According to hybrid DFT (HSE06), a defect pair of an O vacancy and C on the O site in alpha-alumina (charge +1, spin 1/2, about C1 symmetry, nucleus: Al with 5 O at 1.84 to 2.06 Å and 1 C at 2.08 Å, 2.08 Å from the atom with the most spin) (remark: the isotropic part lacks core polarization) has a principal ²⁷Al hyperfine value (smallest in size) of 69.4 MHz, a principal ²⁷Al hyperfine value (middle in size) of 69.5 MHz and a principal ²⁷Al hyperfine value (largest in size) of 94.2 MHz.
At the hybrid DFT (HSE06) level, Cl on N's site in wurtzite AlN (P63mc) (charge +1, spin 1/2, about Cs symmetry, nucleus: Al with 4 N at 1.90 to 1.93 Å and 1 Al at 2.59 Å, 2.59 Å from the atom with the most spin, mean of 2 alike) (remark: the isotropic part lacks core polarization) shows a principal ²⁷Al hyperfine value (smallest in size) of -3.81 MHz, a principal ²⁷Al hyperfine value (middle in size) of -3.94 MHz and a principal ²⁷Al hyperfine value (largest in size) of 23.8 MHz.